DFT results

CaCrH6Na in F-43m by DFT-r2SCAN -> theoretical minimum direct band gap 3.19 eV
Br6DyNa3 in R3 by r2SCAN+rVV10 (remark: 4f levels left out) -> formation energy relative to the convex hull 6 meV per atom, density ρ 3.95 g/cm^3
Rb2LiBS3 in C2 by r2SCAN+rVV10 -> mean atoms-in-molecules (AIM) charge on Rb 0.82 e, mean atoms-in-molecules (AIM) charge on Li 0.88 e, mean atoms-in-molecules (AIM) charge on B 1.72 e, mean atoms-in-molecules (AIM) charge on S -1.41 e
Ag8Mg2Sc in C2/m by DFT-r2SCAN -> principal EFG component V_zz at the Sc site -0.76 ×10²¹ V/m², asymmetry parameter of the electric field gradient at Sc 0.17, abs(C_Q) for Sc 4.07 MHz, Sc NQR frequency ν_NQR (highest line) 0.869 MHz, principal EFG component V_zz at the Mg site 0.38 ×10²¹ V/m², asymmetry parameter of the electric field gradient at Mg 0.54
ScAgAu2Zn2 in P-3m1 by DFT-r2SCAN -> mean atoms-in-molecules (AIM) charge on Sc 1.68 e, mean atoms-in-molecules (AIM) charge on Ag -0.14 e, mean atoms-in-molecules (AIM) charge on Au -1.10 e, mean atoms-in-molecules (AIM) charge on Zn 0.33 e
AmFr2I6In in Fm-3m by r2SCAN+rVV10 -> magnetization M 0.0 μB per atom
Bi2Sr2Zn in Pbcm by r2SCAN+SOC -> spin splitting of the valence band 0.00 meV, coefficient α of the SOC-induced valence-band spin splitting 0.00 eV Å, conduction band spin-splitting energy 0.00 meV, conduction-band spin-splitting coefficient α 0.00 eV Å
B2MnO5Sr in Pbca by r2SCAN+U -> magnetization M 0.0 μB per atom
MgS16Ti8 in P-3m1 by r2SCAN+rVV10 -> E_f -1.6 eV per atom
LiSr3TcO6 in R-3c by DFT-r2SCAN -> E_f -2.6 eV per atom
NaSbSn in P63mc by r2SCAN+rVV10 -> per-atom electron population of the occupied Sn(5s) states 1.6, DOS-weighted average of E − E_F over occupied Sn 5s states -7.28 eV, per-atom electron population of the occupied Sn(5p) states 2.6, DOS-weighted average of E − E_F over occupied Sn 5p states -2.97 eV, per-atom electron population of the occupied Sb(5s) states 1.7, DOS-weighted average of E − E_F over occupied Sb 5s states -9.58 eV
CrNi2Pt3 in Cmmm by DFT-r2SCAN -> magnetization 0.22 T, spin polarization at the Fermi level -38 %